Calculated properties

La2PdAl2 (C2/m, No. 12), (001) surface plane, slab thickness = 9.2 Å by HSE06 -> D(E) averaged from about 0.2 eV below to about 0.2 eV above EF 0.785 states/eV per atom
HfNi4P2 (P42/mnm, No. 136), (001) surface plane, slab thickness = 8.8 Å by r²SCAN+rVV10 -> D(E) averaged from about 0.2 eV below to about 0.2 eV above EF 0.702 states/eV per atom
MgTiAu4 (Cmmm, No. 65), (010) surface plane, slab thickness = 4.3 Å by MS-PBEl -> D(E) averaged from about 0.2 eV below to about 0.2 eV above EF 1.053 states/eV per atom
SrMgIn3 (I-4m2), (100) surface, 7.0 Å film by HSE06 (remark: doubtful) -> D(E) averaged from about 0.2 eV below to about 0.2 eV above EF 0.549 states/eV per atom